A sheet of SnTe (+0.75% uniaxial strain in its plane, at right angles to a shortest lattice vector) was studied in RPBE (remark: doubtful: the k-points may have missed a band edge, or a crossing of bands), where its conduction band minimum below the vacuum level equals 3.17 eV.
A two-dimensional structure of Ge2SbAlS5 (-0.8% in-plane biaxial strain) was studied in DFT-PBEsol (remark: doubtful), where its conduction band minimum below the vacuum level equals 4.22 eV.
A sheet of BP was studied in PBE+D3(BJ), where its conduction band minimum below the vacuum level equals 4.42 eV.
A two-dimensional structure of ZrSnS4 (uniaxially strained in-plane by +1.6%, normal to a shortest lattice vector) was studied in DFT (r2SCAN), where its conduction band minimum below the vacuum level equals 6.30 eV.
A two-dimensional structure of Sn2S3Se (+3% in-plane biaxial strain) was studied in rSCAN (remark: doubtful), where its conduction band minimum below the vacuum level equals 5.33 eV.
A two-dimensional structure of In4TeSeS2 was studied in WC (remark: doubtful), where its conduction band minimum below the vacuum level equals 4.11 eV.
A two-dimensional structure of As was studied in hybrid DFT (HSE06), where its conduction band minimum below the vacuum level equals 3.63 eV.
Within DFT-PBEsol, a two-dimensional structure of SrBrI (remark: doubtful) is found to have a conduction band minimum below the vacuum level of 2.61 eV.
A two-dimensional structure of MoSe2 was studied in DFT (LDA), where its conduction band minimum below the vacuum level equals 3.95 eV.
Within PBE+D3, a two-dimensional structure of MgCaCl4 is found to have a conduction band minimum below the vacuum level of 2.80 eV.
Within HSEsol, a two-dimensional structure of HAlO2 (uniaxially strained in-plane by +2.4%, normal to a shortest lattice vector) (remark: doubtful: the run may have ended in a false, metastable or unconverged electronic or spin state) is found to have a conduction band minimum below the vacuum level of 1.17 eV.
Within hybrid DFT (HSE06), a two-dimensional structure of WSSe (remark: doubtful) is found to have a conduction band minimum below the vacuum level of 3.99 eV.
A two-dimensional structure of Sb2Te3 was studied in PBE+D3(BJ), where its conduction band minimum below the vacuum level equals 4.14 eV.
A two-dimensional structure of GeSSe (-2% in-plane biaxial strain) was studied in HSE06+D3(BJ) (remark: doubtful), where its conduction band minimum below the vacuum level equals 5.54 eV.
Within hybrid DFT (HSE06), a two-dimensional structure of GaS is found to have a conduction band minimum below the vacuum level of 3.48 eV.
A two-dimensional structure of BiSbTe3 was studied in PBEsol+D3(BJ), where its conduction band minimum below the vacuum level equals 4.17 eV.